DFT results

BLYP run on Pb5S4Se [R-3m], (11-20) surface, 8.6 Å film finished: E_vac − E_VBM = 4.45 eV